Computed values

Within MACE-MPA-0+D3(BJ) (machine-learned potential), Mg2SnSiN4 (I-42m) is found to have a shear modulus (VRH average) of 73.87 GPa, a Hill-averaged Young's modulus of 189.7 GPa, an elastic tensor component C11 of 196.0 GPa, an elastic tensor component C12 of 127.0 GPa, an elastic tensor component C13 of 111.9 GPa and an elastic tensor component C33 of 221.9 GPa.

Within SevenNet-l3i5 (machine-learned potential), Mg7Se6Te (R3m) is found to have a shear modulus (VRH average) of 18.15 GPa, a Hill-averaged Young's modulus of 47.61 GPa, an elastic tensor component C11 of 72.74 GPa, an elastic tensor component C12 of 31.12 GPa, an elastic tensor component C13 of 25.32 GPa and an elastic tensor component C33 of 70.93 GPa.

Within MACE-MPA-0 (machine-learned potential), VGe2 (Pnma) is found to have a shear modulus (VRH average) of 88.95 GPa, a Hill-averaged Young's modulus of 219.9 GPa, a νH of 0.236, a polycrystalline longitudinal sound velocity of 6.015 km/s, a polycrystalline transverse sound velocity of 3.535 km/s and a Debye characteristic temperature from elastic data of 470.4 K.

Within DFT (PBEsol), BeHg3Te4 (I-42m) is found to have a shear modulus (VRH average) of 18.07 GPa, a Hill-averaged Young's modulus of 47.92 GPa, an elastic tensor component C11 of 61.10 GPa, an elastic tensor component C12 of 38.44 GPa, an elastic tensor component C13 of 38.37 GPa and an elastic tensor component C33 of 60.09 GPa.

Within PET-OMat-S (machine-learned potential), Lu2GeSe (R-3m) (constrained to the Lu2SiSe lattice) is found to have a shear modulus (VRH average) of 43.36 GPa, a Hill-averaged Young's modulus of 108.0 GPa, an elastic tensor component C11 of 117.5 GPa, an elastic tensor component C12 of 42.94 GPa, an elastic tensor component C13 of 47.31 GPa and an elastic tensor component C33 of 128.7 GPa.

Zr2Sn (P63/mmc) was studied in MACE-MPA-0 (machine-learned potential), where its shear modulus (VRH average) equals 55.65 GPa, its Hill-averaged Young's modulus equals 144.7 GPa, its elastic tensor component C11 equals 205.1 GPa, its elastic tensor component C12 equals 99.93 GPa, its elastic tensor component C13 equals 54.46 GPa and its elastic tensor component C33 equals 256.9 GPa.

Within PET-MAD-S 1.6 (machine-learned potential), PdTl2F6 (P-3m1) is found to have a shear modulus (VRH average) of 13.88 GPa, a Hill-averaged Young's modulus of 35.92 GPa, an elastic tensor component C11 of 57.34 GPa, an elastic tensor component C12 of 25.14 GPa, an elastic tensor component C13 of 15.51 GPa and an elastic tensor component C33 of 41.27 GPa.

Within PET-OMat-S (machine-learned potential), LuZnF5 (C2/c) is found to have a shear modulus (VRH average) of 35.03 GPa, a Hill-averaged Young's modulus of 93.38 GPa, a νH of 0.333, a polycrystalline longitudinal sound velocity of 5.039 km/s, a polycrystalline transverse sound velocity of 2.521 km/s and a Debye characteristic temperature from elastic data of 345.8 K.

Within MACE-MPA-0 (machine-learned potential), CrNi6Sb (P4/mmm) is found to have a shear modulus (VRH average) of 76.71 GPa, a Hill-averaged Young's modulus of 201.4 GPa, an elastic tensor component C11 of 272.8 GPa, an elastic tensor component C12 of 133.7 GPa, an elastic tensor component C13 of 143.7 GPa and an elastic tensor component C33 of 231.3 GPa.

Sr3Li2Fe2O5Se2 (I4/mmm) was studied in PET-OMat-S (machine-learned potential), where its shear modulus (VRH average) equals 43.26 GPa, its Hill-averaged Young's modulus equals 108.7 GPa, its elastic tensor component C11 equals 140.3 GPa, its elastic tensor component C12 equals 80.64 GPa, its elastic tensor component C13 equals 42.54 GPa and its elastic tensor component C33 equals 89.81 GPa.

VRuPd2 (P4/mmm) was studied in PET-OMat-S (machine-learned potential), where its shear modulus (VRH average) equals 112.0 GPa, its Hill-averaged Young's modulus equals 285.8 GPa, its elastic tensor component C11 equals 318.4 GPa, its elastic tensor component C12 equals 190.4 GPa, its elastic tensor component C13 equals 140.3 GPa and its elastic tensor component C33 equals 338.2 GPa.

Within PET-OMat-S (machine-learned potential), Ta3TiC2Pb2 (P3m1) is found to have a shear modulus (VRH average) of 56.26 GPa, a Hill-averaged Young's modulus of 147.6 GPa, an elastic tensor component C11 of 218.6 GPa, an elastic tensor component C12 of 82.50 GPa, an elastic tensor component C13 of 100.8 GPa and an elastic tensor component C33 of 175.1 GPa.